Simulation summary

According to LAK on r²SCAN geometries, a Ga atom (bonded to 4 O; 2.72 Å from the defect) at an O vacancy (charge +2; the missing O was bonded to 2 Ga and 1 Zn; nearest metals Ga at 1.8 Å, Zn at 1.9 Å, Ga at 2.7 Å, Ga at 2.7 Å and Ga at 3.4 Å) in a-InGaZnO (In:Ga:Zn = 2:1:1) (remark: such values missed their lab check; a learned potential made the glass) has a quadrupole coupling C_Q of ⁷¹Ga of 32.1 MHz.

At the RPBE//r²SCAN+rVV10 level, the reaction Hf* + F* + CH3OH(g) → Hf(OCH3)* + HF(g) at a top Hf atom (originally bonded to 6 F; already out on the surface, 6.3 Å from its lattice site) on F-terminated m-HfO2(-111) (18.3 F nm⁻²) (rebuilt surface structure, A_cell = 1.31 nm²) (remark: not checked against measurements; includes a rearrangement of the surface; the surface has many rebuilt forms, and lower ones may exist; the surface is metastable, as it has a lower form) shows a reaction energy of the ligand's uptake of 1.44 eV.

According to r²SCAN, an In atom (bonded to 6 O; 3.86 Å from the defect) at interstitial H (charge -1; as H on metal; nearest metals In at 1.7 Å, In at 3.1 Å, In at 3.1 Å, In at 3.2 Å and In at 3.5 Å) in amorphous In2O3 (remark: such values missed their lab check, which had only other elements; a learned potential made the glass; usually not the lowest form at this charge; includes a lasting rearrangement of the glass) has a quadrupole coupling C_Q of ¹¹⁵In of -147 MHz and a field-gradient asymmetry η of 0.88.

According to r²SCAN+rVV10, the band of the Hf-O stretch of O bonded to Hf and Zr (one mode per cell) at the reacting site before the step O-H* + O-HfCl3* → (O)2HfCl2* + HCl (earlier: HfCl4 binds at O-H and loses Cl as HCl) on hydroxylated monoclinic ZrO2(-111) (bridging OH density 4.5 nm⁻²) (in-plane cell area of 1.3 nm²) (remark: not checked against measurements) has an infrared intensity (per cell, field normal to the surface) of 53 km/mol.

At the r²SCAN on r²SCAN+rVV10 geometries level, an N atom (in C4H13N2Si; bonded to 2 C and Si) of the adsorbed product of the step SiH(NMe2)3 → SiH(NMe2)2* + NMe2* on bare Ge(100) p(2×2) surface with tilted dimers (θ = 0.78 nm⁻²) (remark: the product may have lower forms) shows a Bader charge of N (ground state) of -1.58 e, a Bader charge of N (with the core hole, counting its charge) of -1.34 e and an adsorbate's gain of Bader electrons with the core hole (which overstates the charge transfer) of 0.40.

At the r²SCAN+rVV10//rev-vdW-DF2 level, Si3H8* → SiH3SiH2SiH2* + H* on the Ni-terminated (100) surface of δ-Ni2Si (b < a < c setting) with 2.9 PF3/nm² preadsorbed (in-plane cell area 1.05 nm²) (remark: not checked against measurements; the layer rearranges into a higher form than its reference, and a lower one may exist; an adsorbate has partly split; it may split as it lands) shows a reaction energy (each species adsorbed separately) of -0.34 eV.

According to RPBE//r²SCAN+rVV10, the reaction O-H* + O-Cu(hfac)* → (O)2Cu* + Hhfac (later ligand exchange; following O-H* + Cu(hfac)2 → O-Cu(hfac)* + Hhfac; the grafted Cu is bonded to one O and one OH of the surface) on OH-terminated amorphous SiO2 (4.1 OH/nm²) (A = 1.45 nm² per surface cell) (remark: not checked against measurements; may be largely strain; one patch of a glass that a learned potential made) has a reaction energy (to the separated products) of 1.02 eV, a reaction energy (to the adsorbed products, before desorption) of 1.53 eV and a desorption energy of the gaseous product of -0.51 eV.

According to r²SCAN, an O atom (bonded to 1 In and 2 Ga at 1.83 to 2.15 Å) (the higher in coupling of 2 such) in a-InGaO (In:Ga = 2:1) (quenched structure 7, no defects) (remark: such values missed their lab check; a learned potential made the glass) has a quadrupole coupling C_Q of ¹⁷O of 5.00 MHz and a field-gradient asymmetry η of 0.48.